Simulation summary

Within GAM, BiSbSTeSe (Cm, #8) (remark: doubtful: it includes the strain energy of another functional's geometry) is found to have a BiSbSTe₂–BiSbSSe₂ mixing energy (Cm endmembers as reference) of -15.20 meV per atom.
Bi₂Sb₂S₂Te₃Se (Cm, #8) was studied in DFT-LDA (remark: doubtful: it includes the strain energy of another functional's geometry), where its BiSbSTe₂–BiSbSSe₂ mixing energy (Cm endmembers as reference) equals 15.78 meV per atom.